First-principles data

r²SCAN run on CoCr2B2 (Immm) finished: energy of formation = -0.2 eV/atom